First-principles data

Crystal & Symmetry & Functional & Result \\
\hline
Pb2Gd2O7 & Fd-3m & hybrid DFT (HSE06) & theoretical direct band gap 2.26 eV \\
Be$_7$Pd$_{16}$Ti$_6$ & Fm$\bar{3}$m & DFT (LDA) & mean atomic volume 13.0 Å³/atom \\
Mg$_6$Sb$_2$Te$_3$ & Imm2 & hybrid DFT (HSE06) & theoretical energy band gap 1.61 eV \\
Hg$_3$Ag$_{21}$Si$_7$BO$_{32}$ & R3 & DFT (r2SCAN) & calculated density 7.08 g/cm3; cohesive energy 4.17 eV per atom; N(E$_F$) 0.32 per eV per atom \\